Formula & Method & Remark & Valence offset (film less substrate) [eV] & Conduction offset (film less substrate) [eV] \\
\hline
F-43m CuBr(100) on P-4m2 InGaP2(001) [zincblende (100)], fit 4 & r2SCAN+rVV10 with HSE06 band edges & not checked against measurements & 0.26 & 0.67 \\
rhombohedral MgCN2(11-20) deposited on orthorhombic GeS(100) & r2SCAN+rVV10 with HSE06 band edges & - & -0.72 & 2.62 \\